LAK on r2SCAN geometries run on low-density a-InGaZnO4 model with ρ = 4.75 g·cm⁻³, O atom (bonded to 1 In and 2 Zn; 3.97 Å from the defect) at interstitial H (charge -1; as a hydroxyl; nearest metals Zn at 2.6 Å, In at 2.8 Å, In at 2.8 Å, Zn at 2.9 Å and Zn at 3.1 Å) (remark: such values missed their lab check; a learned potential made the glass; it may ionize in a larger cell; metals trap two of the electrons, and in HSE06 such forms are almost never as stable as charge +1) finished: C_Q(¹⁷O) = 5.85 MHz